Simulation summary

Fe3Co4Pt (P4/mmm) was studied in r2SCAN, where its interband ε2 (3 eV) equals 20 and its interband ε2 (5 eV) equals 4.9.
O5PuTi (C2/m, #12) was studied in r²SCAN+U, where its mean Bader charge (Pu) equals 2.78 e, its mean Bader charge (Ti) equals 2.41 e and its mean Bader charge (O) equals -1.04 e.
Within r²SCAN+rVV10, C26H36MnN2O14 (P-1, #2) is found to have a net magnetic moment of 0.06 μB per atom.
CaPt4Tl (F-43m) was studied in r2SCAN, where its nearest neighbours (Pt–Pt) equals 2.69 Å, its nearest neighbours (Ca–Pt) equals 3.17 Å and its nearest neighbours (Pt–Tl) equals 3.17 Å.
Ba2CuGa3Pt4 (P-4m2, #115) was studied in r2SCAN, where its states at the Fermi level equals 0.44 per eV per atom.
Within r2SCAN, I3Na7O2 (I4/mmm, #139) is found to have a mean Bader basin volume (Na) of 9.6 Å³, a mean Bader basin volume (O) of 22.4 Å³ and a mean Bader basin volume (I) of 53.9 Å³.
Within r2SCAN, AgCu3 (C2/m, #12) is found to have an interband ε2 (3 eV) of 6.2 and an interband ε2 (5 eV) of 5.2.
Within r2SCAN, AlBa2InSe5 (Cmc21, #36) is found to have a r2SCAN gap without the coupling of 1.62 eV.
CoIn4Y (Pmma, #51) was studied in r2SCAN, where its formation energy equals -0.25 eV per atom.
AgPd3Pt6 (P-3m1, #164) was studied in r2SCAN, where its formation energy equals -0.03 eV per atom.
Within r²SCAN+rVV10, Ra4UN4 (C2/m) is found to have a site moments (U) of 0.03 μB.
Cs2FeO5Rb4Zn (Cm, #8) was studied in r²SCAN+U, where its electron mass (at 3° from [10−1]) equals 0.57 m_e and its electron mass (across that direction) equals 0.42 m_e.
Within r2SCAN, CaGe2MgS6 (C2/c, #15) is found to have a distance to the next valence band of 0.33 eV.
Sc3Mg2Cu3 (Immm) was studied in r2SCAN (remark: metallic, and in good metals electrons carry most of the heat), where its bulk over shear modulus equals 1.95, its longitudinal sound speed equals 5.35 km/s, its transverse sound speed equals 2.95 km/s, its mean sound speed equals 3.29 km/s, its Debye temperature equals 372 K and its minimum lattice thermal conductivity equals 0.90 W/(m K).
Within r2SCAN, MnRu2V3 (P4/mmm, #123) is found to have a states at the Fermi level per eV per atom of its element (V 3d) of 0.99, a states at the Fermi level per eV per atom of its element (Mn 3d) of 0.49 and a states at the Fermi level per eV per atom of its element (Ru 4d) of 0.63.
Within r2SCAN, BaCu2Ga2 (I4/mmm) is found to have a volume of 21.6 Å³ per atom.
Within r2SCAN, CaGeNi4P2 (P4/mmm, #123) is found to have a field gradient Vzz (P) of 6.39 ×10²¹ V/m² and a field gradient's asymmetry (P) of 0.00.
Within r²SCAN+rVV10, Br2CaHg (R-3m, #166) is found to have a hole mass (in the ab plane) of 1.2 m_e and a hole mass (along c) of 20 m_e.
Ni7Pt5 (P2, #3) was studied in r2SCAN, where its states at the Fermi level equals 0.78 per eV per atom.
CuInSTe (I212121, #24) was studied in HSE06, where its calculated least direct gap equals 0.81 eV, its calculated band gap with spin-orbit coupling equals 0.68 eV and its calculated least direct gap with spin-orbit coupling equals 0.68 eV.
BaSr2Zn6 (P6/mmm, #191) was studied in r2SCAN, where its absorption of a small sphere in water (400 to 700 nm) equals 42 μm²/μm³ and its absorption of a small sphere in water (700 to 1350 nm) equals 5.6 μm²/μm³.
PtAgAu (P3m1) was studied in r2SCAN, where its unscreened plasma energy of free electrons equals 6.98 eV, its least unscreened plasma energy over polarisations equals 5.73 eV, its lowest plasmon equals 22.20 eV, its plasmonic quality −ε1/ε2 at 633 nm equals 0.68, its sunlight absorbed by an opaque piece equals 29 % and its daylight through a 10 nm film equals 29 %.
ClLuSe (Pmmn, #59) was studied in r²SCAN+SOC, where its valence spin splitting equals 0.00 meV, its valence spin splitting coefficient α equals 0.00 eV Å, its conduction spin splitting equals 0.00 meV and its conduction spin splitting coefficient α equals 0.00 eV Å.
HfMg4Zn5 (P4/mmm, #123) was studied in r2SCAN, where its field gradient Vzz (Hf) equals 13.3 ×10²¹ V/m², its field gradient's asymmetry (Hf) equals 0.00, its quadrupole coupling size (Hf) equals 1087 MHz and its highest NQR line (Hf) equals 233 MHz.
Within r2SCAN, SrP5 (P21/m) is found to have a reflectance (450 nm) of 31 %, a reflectance (550 nm) of 29 %, a reflectance (633 nm) of 26 % and a reflectance (650 nm) of 26 %.
BaSc2Te4 (Pnma) was studied in r²SCAN+rVV10, where its elastic constant (C44) equals 32.8 GPa, its elastic constant (C55) equals 23.2 GPa and its elastic constant (C66) equals 27.6 GPa.
Co4MnSe8 (F-43m) was studied in r2SCAN, where its site moments (Mn) equals 3.73 μB.
BaMg3Pb2 (C2/m, #12) was studied in r2SCAN, where its formation energy equals -0.41 eV per atom.
Within r2SCAN, Co2EuSi2 (I4/mmm, #139) is found to have a site moments (Eu) of 6.65 μB.
Within r2SCAN, PbCu4(SeO3)4Br2 (C2/c) is found to have an electron mass (along c) of 1.0 m_e.
SbSeTe2Y4 (P2/m, #10) was studied in r²SCAN+rVV10, where its volume equals 27.8 Å³ per atom.
Within r²SCAN+rVV10, NpRb2Se4Tl (P2/m, #10) is found to have a nearest neighbours (Np–Se) of 2.89 Å, a nearest neighbours (Tl–Se) of 2.93 Å and a nearest neighbours (Rb–Se) of 3.37 Å.